DFT results

Q: What does DFT (r2SCAN) give for CsLiB2C14 (P-6m2)?
A: The cell volume per atom is 12.1 Å³/atom.

Q: What does DFT (PBEsol) give for Al1 Li2 Pd2 (I4/mmm)?
A: The magnetic moment per atom is 0.00 μB per atom.

Q: What does r2SCAN (on a learned potential's structures, which DFT didn't relax again where its forces were small, with any size correction from that potential's own relaxations) give for Ca3 Mn2 O5 (R-3m) (ion: H, by: interstitial, directions: 1)?
A: The interstitial H migration barrier along the lowest-energy path is 0.47 eV.

Task: estimate the DFT (LDA) result for Al2 Be1 Si3 Th1 Y1 (P3m1).
Answer: shear modulus μ 63 GPa and E-modulus 157 GPa